Simulation summary

- MnP-type zirconium monotelluride: PBE longest distance from Zr to its first shell of neighbours 3.252 Å
- ordered Sn0.5Si0.5O2 [Cmmm], -1% uniaxial deformation along [100]: PBE volume 10.2 Å³/atom